First-principles data

crystal; symmetry; method; result
MnCuGa; P63/mmc, no. 194; GGA-PBEsol; "second-order elastic constant C13 58.99 GPa; second-order elastic constant C33 274.4 GPa; second-order elastic constant C44 56.91 GPa; maximum atom-resolved spin moment 2.910 μB; Poisson's ratio νH in the Hill approximation 0.273; aggregate compressional wave velocity VP 5.310 km/s"
Y4PSbBi2; P2/m, no. 10; MN15-L; electronic density of states near the Fermi level (within about 0.4 eV) 0.188 states/eV per atom